First-principles data

Q: What does detailed balance with unit sticking on RPBE//rev-vdW-DF2 give for AlH₂(N(CH₃)₂) on RuAl(110) terminated by both Al and Ru (remark: the same calculation in rev-vdW-DF2 missed its lab check on binding energies)?
A: The log10(k_des/s⁻¹) at 200 °C is -16.5, the log10(k_des/s⁻¹) at 300 °C is -10.8 and the log10(k_des/s⁻¹) at 400 °C is -6.9.